Simulation summary

At the PBE level, CrSn2 [C2/c] shows a rigidity modulus of 39 GPa and a Young's modulus E of 94 GPa.
According to r²SCAN, GdNbVN4 [Amm2, #38] has a rigidity modulus of 136 GPa and a Young's modulus E of 335 GPa.
According to r2SCAN+rVV10, LaAuGa2 [Cmcm] has a rigidity modulus of 45 GPa and a Young's modulus E of 115 GPa.
According to r²SCAN, CaPtGe3 [I4mm, #107] has a rigidity modulus of 28 GPa and a Young's modulus E of 78 GPa.
At the r²SCAN level, Lu3NiCu2Al3 [P-62m, #189] shows a rigidity modulus of 49 GPa and a Young's modulus E of 125 GPa.
At the PBE level, NbO [Pm-3m] shows a rigidity modulus of 149 GPa and a Young's modulus E of 371 GPa.
According to r²SCAN, TiTc2Ga [Fm-3m] has a rigidity modulus of 65 GPa and a Young's modulus E of 177 GPa.
According to PBE, ReMn3 [Pm-3n] (no spin) has a rigidity modulus of 58 GPa and a Young's modulus E of 164 GPa.
At the r²SCAN level, HfGaAl [Imma, #74] shows a rigidity modulus of 96 GPa and a Young's modulus E of 231 GPa.
At the r²SCAN level, ScCo2In [Fm-3m, #225] shows a rigidity modulus of 75 GPa and a Young's modulus E of 181 GPa.
According to r²SCAN, TiFe4P12 [Im-3] has a rigidity modulus of 118 GPa and a Young's modulus E of 283 GPa.
According to r²SCAN, LaIrZn [P-62m] has a rigidity modulus of 31 GPa and a Young's modulus E of 84 GPa.